First-principles data

* ThMg2Si2 (space group P-3m1): derived from the RPA on the volume (on r2SCAN's orbitals) RPA partial density of Th 3.29 g cm⁻³
* Th4Ge3N2 (space group C2/m): derived from the RPA on the volume (on r2SCAN's orbitals) RPA partial density of Th 7.25 g cm⁻³
* GeSeTh (space group I4/mmm, no. 139): derived from the RPA on the volume (on r2SCAN's orbitals) RPA partial density of Th 5.39 g cm⁻³
* Ni<sub>2</sub>Th (space group Cmmm, no. 65): derived from the RPA on the volume (on r2SCAN's orbitals) RPA partial density of Th 6.91 g cm⁻³
* Th3TlC2 (space group P63/mmc): derived from the RPA on the volume (on r2SCAN's orbitals) RPA partial density of Th 8.22 g cm⁻³
* B<sub>2</sub>C<sub>3</sub>Th<sub>2</sub> (space group Pnnm, no. 58): derived from the RPA on the volume (on r2SCAN's orbitals) RPA partial density of Th 8.12 g cm⁻³
* Th2NiC2 (space group I4/mmm): derived from the RPA on the volume (on r2SCAN's orbitals) RPA partial density of Th 8.78 g cm⁻³
* PS<sub>2</sub>Th<sub>3</sub> (space group Immm, no. 71): derived from the RPA on the volume (on r2SCAN's orbitals) RPA partial density of Th 8.19 g cm⁻³
* Th2NiC (space group Cmcm): derived from the RPA on the volume (on r2SCAN's orbitals) RPA partial density of Th 9.45 g cm⁻³
* ThBN (space group Cmcm): derived from the RPA on the volume (on r2SCAN's orbitals) RPA partial density of Th 9.61 g cm⁻³
* CaTh4Pd15 (space group P4/mmm): derived from the RPA on the volume (on r2SCAN's orbitals) RPA partial density of Th 4.27 g cm⁻³
* C<sub>5</sub>Ni<sub>2</sub>Th<sub>4</sub> (space group Pmmm, no. 47): derived from the RPA on the volume (on r2SCAN's orbitals) RPA partial density of Th 8.83 g cm⁻³